Simulation summary

SnTiF6 in Fm-3m, #225
functional: optB86b-vdW
formation energy: -3.1 eV atom⁻¹

Al5PAs3Sb in C2, #5, 50% unlike-species pairs, C2 ordering
functional: HSE06
energy per atom referenced to the Imm2-ordered phase with 20% unlike pairs: -2.698 meV per atom

C6H8N2O2 in P21/c, #14, under an applied pressure of 1 GPa
functional: HSE06+D3
calculated electronic band gap: 3.2 eV

Cs2NiF5 in P4/mmm, #123
functional: HISS
calculated electronic band gap: 4.8 eV

Sr2MgPb3 in Cm, #8
functional: HSE06
calculated electronic band gap: 0.0 eV

LiLuNiGe in F-43m, #216, using the LiLuNiSi cell parameters
functional: LDA
m_e*: 0.61 m_e

CaLaIrZn in Amm2, -2.25% uniaxial strain along [001]
functional: PBEsol
DOS near E_F (about ±0.2 eV): 0.673 states/eV per atom
avg. Fermi velocity v_F: 3.605 10⁵ m/s
E_strained − E_unstrained: 2.271 meV per atom
uniaxial stress (+ tensile, − compressive): -1.513 GPa

Ca3In2O6 in I4/mmm, at 3 GPa
functional: PBEsol
photon energy at which the absorption coefficient reaches 10 μm⁻¹: 3.877 eV
reflectance at 589 nm: 16.60 %
index of refraction n for 589 nm light: 2.365
extinction coefficient k at 589 nm: 0.139
index of refraction n for 193 nm light: 2.281
extinction coefficient k at 193 nm: 1.329

Mg3Zn4Si2 in P-62m, #189
functional: HSE06
remark: without LO-TO splitting
ω_max(Γ): 298 cm⁻¹

Ga2B2As3Sb in P3m1, -2% biaxial strain in the (10-10) plane
functional: HSE06
DOS near E_F (about ±0.2 eV): 0.112 states/eV per atom
E_strained − E_unstrained: 8.483 meV per atom
average in-plane normal stress (+ tensile, − compressive): -4.133 GPa

Co4In3Sn3 in P2/c, #13
functional: N12
remark: doubtful: it includes the strain energy of another functional's geometry
formation energy: -0.2 eV atom⁻¹

NiCu6Zn in P4/mmm, #123, (001) plane strained biaxially by +1.5%, remaining dimensions unchanged
functional: PBEsol
DOS near E_F (about ±0.2 eV): 0.363 states/eV per atom
E_strained − E_unstrained: 4.789 meV per atom
average in-plane normal stress (+ tensile, − compressive): 4.771 GPa